First-principles data

According to PBEsol+DMFT, tetragonal TaFeRh<sub>6</sub> (space group P4/mmm) has a maximum dynamically screened moment of a d shell in the paramagnetic state of 2.664 μB and a largest unscreened (instantaneous) d-shell local moment of 2.886 μB. At the PBEsol+DMFT level, ZrV4Se10 (space group P-3m1) shows a maximum dynamically screened moment of a d shell in the paramagnetic state of 0.836 μB, a largest unscreened (instantaneous) d-shell local moment of 1.981 μB and a m*/m<sub>band</sub> of 1.770. According to PBEsol+DMFT, tetragonal LiFeP (space group P4/nmm) (at 1.5 GPa) has a maximum dynamically screened moment of a d shell in the paramagnetic state of 0.257 μB, a largest unscreened (instantaneous) d-shell local moment of 1.692 μB and a m*/m<sub>band</sub> of 1.398. According to PBEsol+DMFT, orthorhombic MoNiAg<sub>2</sub>Al<sub>6</sub> (space group Amm2) (-2% uniaxial strain along [100]) has a maximum dynamically screened moment of a d shell in the paramagnetic state of 0.122 μB, a largest unscreened (instantaneous) d-shell local moment of 1.642 μB and a m*/m<sub>band</sub> of 1.069. According to PBEsol+DMFT, tetragonal FePtPdMn (space group I-4m2) has a maximum dynamically screened moment of a d shell in the paramagnetic state of 3.756 μB and a largest unscreened (instantaneous) d-shell local moment of 3.885 μB. According to PBEsol+DMFT, tetragonal Ir<sub>4</sub>CoAl<sub>5</sub> (space group P4/mmm) has a maximum dynamically screened moment of a d shell in the paramagnetic state of 0.280 μB, a largest unscreened (instantaneous) d-shell local moment of 1.349 μB and a m*/m<sub>band</sub> of 1.341. According to PBEsol+DMFT, cubic MgCoIrSn (space group F-43m) (+3% biaxial strain in the (110) plane, other dimensions held) has a maximum dynamically screened moment of a d shell in the paramagnetic state of 0.584 μB, a largest unscreened (instantaneous) d-shell local moment of 1.459 μB and a m*/m<sub>band</sub> of 2.104. According to PBEsol+DMFT, Hf2Ir2Co2InSn (space group P-4m2) has a maximum dynamically screened moment of a d shell in the paramagnetic state of 1.106 μB and a largest unscreened (instantaneous) d-shell local moment of 1.626 μB. According to PBEsol+DMFT, trigonal Co<sub>3</sub>NiGa<sub>2</sub> (space group P-3m1) (on the lattice of Rh3NiGa2) has a maximum dynamically screened moment of a d shell in the paramagnetic state of 0.618 μB, a largest unscreened (instantaneous) d-shell local moment of 1.541 μB and a m*/m<sub>band</sub> of 2.296. At the PBEsol+DMFT level, MnIr2Sn (space group Fm-3m) (on the lattice of MnIr2Ga) shows a maximum dynamically screened moment of a d shell in the paramagnetic state of 3.709 μB and a largest unscreened (instantaneous) d-shell local moment of 3.835 μB. At the PBEsol+DMFT level, cubic V<sub>4</sub>N (space group Pm-3m) (+1% biaxial strain in the (110) plane) shows a maximum dynamically screened moment of a d shell in the paramagnetic state of 0.434 μB, a largest unscreened (instantaneous) d-shell local moment of 2.009 μB and a m*/m<sub>band</sub> of 1.402. According to PBEsol+DMFT, monoclinic BaCaRh<sub>4</sub>In<sub>2</sub> (space group P2/m) has a maximum dynamically screened moment of a d shell in the paramagnetic state of 0.111 μB, a largest unscreened (instantaneous) d-shell local moment of 1.131 μB and a m*/m<sub>band</sub> of 1.202. At the PBEsol+DMFT level, monoclinic CuF<sub>3</sub> (copper(III) fluoride) (space group C2/m) (+4.5% shear strain between [010] and [001]) shows a maximum dynamically screened moment of a d shell in the paramagnetic state of 1.799 μB and a largest unscreened (instantaneous) d-shell local moment of 1.846 μB. According to PBEsol+DMFT, rhombohedral BiTiO<sub>3</sub> (space group R-3c) has a maximum dynamically screened moment of a d shell in the paramagnetic state of 0.319 μB, a largest unscreened (instantaneous) d-shell local moment of 1.280 μB and a m*/m<sub>band</sub> of 1.675. According to PBEsol+DMFT, tetragonal Hf<sub>2</sub>ZrCo<sub>3</sub> (space group P4/mmm) has a maximum dynamically screened moment of a d shell in the paramagnetic state of 0.484 μB, a largest unscreened (instantaneous) d-shell local moment of 1.488 μB and a m*/m<sub>band</sub> of 1.627. According to PBEsol+DMFT, Nb3Al (space group P4/mmm) (+4.5% shear strain between [110] and [001]) has a maximum dynamically screened moment of a d shell in the paramagnetic state of 0.088 μB, a largest unscreened (instantaneous) d-shell local moment of 1.754 μB and a m*/m<sub>band</sub> of 1.102.